At the HSE06-D3(BJ)//r2SCAN+rVV10 level, the reaction Zn-O-H* + Zr(NMe2)4 → Zn-O-Zr(NMe2)3* + HNMe2 (next cycle's ligand exchange; following O-H* + ZnMe2 → O-ZnMe* + CH4 and then O-ZnMe* + H2O → O-Zn(OH)* + CH4; the grafted Zn is bonded to one O and one OH of the surface) on α-cristobalite SiO2(101) at a hydroxyl coverage of 4.9 nm⁻² (one OH per silanol Si) (1.63 nm² cell) shows a theoretical gap of the thin slab with its surface states (before the step) of 6.74 eV, a highest occupied level of the slab (before the step, relative to vacuum) of -8.38 eV, a lowest unoccupied level of the slab (before the step, relative to vacuum) of -1.64 eV, a theoretical gap of the thin slab with its surface states (at the transition state) of 4.51 eV, a theoretical gap of the thin slab with its surface states (after the step, with any gaseous product gone) of 4.91 eV and a highest occupied level of the slab (after the step, with any gaseous product gone, relative to vacuum) of -5.77 eV.
At the HSE06-D3(BJ)//r2SCAN+rVV10 level, the etch step (*Si)GeF3 → *SiF + GeF2(g) (GeF2 leaving) on Si(111), with one H on each top Si atom (1.15 nm² cell) (remark: its k-points omit Γ, so the gap may be too wide) shows a theoretical gap of the thin slab with its surface states (at the transition state) of 1.81 eV, a theoretical gap of the thin slab with its surface states (after the step, with any gaseous product gone) of 1.84 eV and a highest occupied level of the slab (after the step, with any gaseous product gone, relative to vacuum) of -5.50 eV.
At the HSE06-D3(BJ)//r2SCAN+rVV10 level, the etch step (*N)2(*NH)Si(NH2) + HCl(g) → (*N)2SiCl(NH2)···*NH2 (HCl adding across the Si-N back bond (to *NH)) on amorphous Si3N4 with 4.3 NH2 and 4.3 NH per nm² (at the Si that starts bonded to N at 1.71, N at 1.71, N at 1.81 and N at 1.85 Å, 1.16 nm² cell) (remark: one patch of a glass that a learned potential made; one site of one small amorphous model; the surface is metastable, as it has a lower form) shows a theoretical gap of the thin slab with its surface states (before the step) of 4.34 eV, a highest occupied level of the slab (before the step, relative to vacuum) of -5.17 eV and a lowest unoccupied level of the slab (before the step, relative to vacuum) of -0.83 eV.
At the HSE06-D3(BJ)//r2SCAN+rVV10 level, the etch step (*Ge)SiCl3 + *Ge-Cl → *Ge + *Ge + SiCl4(g) (SiCl4 leaving, with a neighbour's Cl; once the site has reacted with 2 Cl2) on Si0.5Ge0.5(100)-(2×1), with one Cl on each dimer atom (at the Si that starts bonded to Cl at 2.07, Cl at 2.07, Cl at 2.08, Cl at 2.68 and Ge at 2.55 Å, whose 2.55 Å bond breaks, 1.22 nm² cell) (remark: includes the strain of a crowded layer; its k-points omit Γ, so the gap may be too wide; may include the relief of strain in an etched pit; one random arrangement of the alloy) shows a theoretical gap of the thin slab with its surface states (after the step, with any gaseous product gone) of 1.10 eV, a highest occupied level of the slab (after the step, with any gaseous product gone, relative to vacuum) of -6.75 eV and a lowest unoccupied level of the slab (after the step, with any gaseous product gone, relative to vacuum) of -5.64 eV.
According to r2SCAN+rVV10, the etch step (*O)2Si(OH)2 + H2O(g) → (*O)Si(OH)3 + *OH (H2O breaking the Si-O back bond; once the site has reacted with 1 H2O) on amorphous Si2N2O with 1.7 NH2, 3.4 OH and 3.4 NH per nm² (at the Si that starts bonded to O at 1.60, O at 1.63, O at 1.63 and O at 1.63 Å, whose 1.60 Å bond breaks, 1.18 nm² cell) (remark: its edge-sharing tetrahedra may be unusually reactive; one patch of a glass that a learned potential made; one site of one small amorphous model; the surface is metastable, as it has a lower form) has a theoretical gap of the thin slab with its surface states (with the products adsorbed) of 4.46 eV.